Computed values

ZrNbCN [R3m] was studied in PBEsol, where its a-axis lattice constant equals 3.186 Å and its lattice parameter c equals 15.67 Å.

A Sn-for-As substitution in ordered InP0.5As0.5 [P-4m2, #115] (12.5% Sn) was studied in PBEsol, where its a-axis lattice constant equals 4.246 Å, its lattice parameter c equals 6.026 Å, its mean dopant-site bond length (CN = 4) equals 2.728 Å and its per-atom volume change ΔV/V0 equals 1.444 %.

Within PBEsol, an Al-for-Si substitution in fluorite-type CoSi2 [Fm-3m, #225] (1 in 16) is found to have an a-axis lattice constant of 5.330 Å, a mean dopant-site bond length (CN = 4) of 2.359 Å and a per-atom volume change ΔV/V0 of 0.997 %.

Na2CuTiS4 [P-6m2, #187] was studied in r²SCAN, where its a-axis lattice constant equals 4.048 Å and its lattice parameter c equals 11.71 Å.

Within PBE, a C-for-N substitution in ZrNbN2 [P-6m2, #187] (1 in 18) is found to have an a-axis lattice constant of 3.079 Å, a lattice parameter c of 5.555 Å, a mean dopant-site bond length (CN = 6) of 2.247 Å and a per-atom volume change ΔV/V0 of 0.308 %.

ordered MoS0.5Te1.5 [Imm2, #44] was studied in r2SCAN+rVV10, where its a-axis lattice constant equals 3.443 Å, its unit-cell edge length b equals 28.28 Å and its lattice parameter c equals 5.937 Å.

Within PBE, ordered Ga0.6Al0.4P0.6As0.4 [Cm, #8] is found to have an a-axis lattice constant of 13.12 Å, a unit-cell edge length b of 3.959 Å, a lattice parameter c of 9.697 Å and a lattice angle β of the conventional cell of 119.5 degrees.

Within LDA, ordered Cd0.5Hg0.5S0.5Se0.5 [P3m1, #156] is found to have an a-axis lattice constant of 4.174 Å, a lattice parameter c of 6.845 Å, a D_calc of 6.818 g cm⁻³, a mean nearest-neighbour distance of 2.539 Å and an average bond length from Cd to its 4 closest atoms of 2.541 Å.